[r²SCAN+SOC] rhombohedral Pd3AuSn6 in R-3m, (11-20) slab, 4.4 Å thick layer: E_vac − EF = 4.41 eV
[LDA] orthorhombic HfPTe in Immm, (100) slab, 10.8 Å thick layer: density of states within about 0.2 eV of the Fermi energy = 0.242 states/eV per atom
[WC] orthorhombic SrAu2SiSe4 in I222, (100) slab, 16.4 Å thick layer: electron affinity = 3.94 eV
[HSE06] arsenopyrite-type FeAsSe, (010) slab, 8.7 Å thick layer: calculated E_gap = 0.27 eV; vs experimental value: bulk FeAsSe (arsenopyrite type, P21/c): band gap 0.6 eV (ceramic, thermal gap, from data at 600-900 K, resistivity versus temperature)
[HSE06] tetragonal Mg5Zr4 in I4/mmm, (101) slab, 7.6 Å thick layer: density of states within about 0.2 eV of the Fermi energy = 0.789 states/eV per atom
[r²SCAN] cubic CrMn2Ni in Fm-3m, (110) slab, 8.0 Å thick layer: specific surface energy = 1.75 J m-2
[PBEsol] tetragonal Sc2RhGa8 in P4/mmm, neutral Ga monovacancy (site 1 of 3), 33-atom cell, chemical potentials of the pure elements (remark: doubtful: it relaxed to a cell whose proportions differ from the given one's by over 8%): defect formation enthalpy ΔHf = 0.89 eV
[r²SCAN] tetragonal Mg2Au9Zn in P4/mmm, neutral B interstitial defect, 24-atom cell, chemical potentials of the pure elements: defect formation enthalpy ΔHf = 1.97 eV
[PBEsol] PtSnS in Pca21, (100) surface, 12.2 Å film: specific surface energy = 1.16 J m-2
[HSE06] triclinic Ti2TaNb3 in P-1, (010) slab, 10.7 Å thick layer: density of states within about 0.2 eV of the Fermi energy = 0.959 states/eV per atom
[HSE06] cubic HfZrMoZn in F-43m, (110) slab, 9.3 Å thick layer: E_vac − EF = 4.17 eV
[HSE06] monoclinic Zr2TiRuN4 in P21/m: density of states within about 0.4 eV of the Fermi energy = 0.183 states/eV per atom
[PBEsol] tetragonal La2Ni2In in P4/mbm, (100) slab, 7.5 Å thick layer: E_vac − EF = 2.66 eV
[r²SCAN] pyrochlore Ca2Ru2O7, Re-on-Ru substitution, 1 out of 8 (remark: doubtful: the cells may be in different spin or electronic states, so their differences needn't come from the stated change): unit-cell edge length a = 10.21 Å, mean dopant–neighbour distance over the 6 closest atoms = 1.874 Å, relative change in volume per atom = 1.466 %
[HSEsol] BeZnS2, (010) film, about 12 Å thick ({10-10} on the underlying hexagonal axes), with Te for the outermost S: calculated E_gap = 2.12 eV
[PBEsol] magnesium aluminate spinel, Y-on-Mg substitution, 1 out of 8: substitution energy = 2.35 eV